Formula, Space group, Method, Volume [Å³/atom]
orthorhombic MgZn2NiO4, No. 65, HSE06, 9.5
Y3Ru2Ni, P4/mmm, HSE06, 19.3